Calculated properties

* fluorine-terminated (101) surface of α-cristobalite SiO2 with 4.9 F atoms/nm², surface O atom (bonded to 2 Si, and to Zr of the adsorbate; 1.3 Å below the adsorbate-free surface's top heavy atom) beside reacted Zr(NMe2)4 (split into C6H18FN3Zr (with F from the slab, on O and Si) and C2H6N (on Si)), areal coverage of 0.61 per square nanometer: r2SCAN ΔSCF on r2SCAN+rVV10 geometries (remark: its lab check passed, but had no case like this; other products may be lower) O 1s core-level binding energy (CLBE, from the surface's pre-adsorption vacuum level, aligned to one measured peak) 538.76 eV, XPS chemical shift of O 1s from the substrate component -0.22 eV, initial-state contribution to the O 1s core-level shift relative to the substrate peak 0.12 eV, screening component of the substrate-referenced oxygen 1s binding-energy shift -0.34 eV